Calculated properties

At the r2SCAN+rVV10 level, the reaction AlCl2* + F* + HCl(g) → AlCl3* + HF(g) at a top Al atom (originally bonded to 3 N and 3 F) on AlN(0001), with three F for every four top Al atoms (surface unit cell of 1.33 nm²) (remark: not checked against measurements; the polar slab has an unscreened field) shows an energy of reaction for ligand uptake of 0.05 eV.
At the r2SCAN level, interstitial O in Ti2N in P42/mnm (most stable site, O next to 6 Ti and 2 N, O taken from O2 gas) (remark: not checked against measurements) shows a heat of solution without zero-point correction of -4.31 eV and a solution energy E_sol including zero-point energy of -4.28 eV.
According to HSE06 + transition-state theory with a kT/h prefactor, defect-free O site near the all-amorphous interface of HfO2 on InGaZnO4 (0.7 Å into the amorphous HfO2 from interface 2, total charge +1, reaction: O-H → H on another O, sought towards the channel's middle) (remark: one path at one site in one model; not checked against measurements) has a log10(k_reverse [s⁻¹]) at 125 °C, incl. ZPE of 6.3 and a log10(k_reverse [s⁻¹]) at 400 °C, incl. ZPE of 9.2.
According to r2SCAN, an O atom (bonded to 3 Ga at 1.85 to 1.90 Å) (the lower in coupling of 2 such) in amorphous-phase Ga2O3 (defect-free, melt-quenched sample 1) (remark: such values missed their lab check; a learned potential made the glass) has a ¹⁷O quadrupole coupling constant (C_Q) of 5.14 MHz and an EFG asymmetry parameter η of 0.44.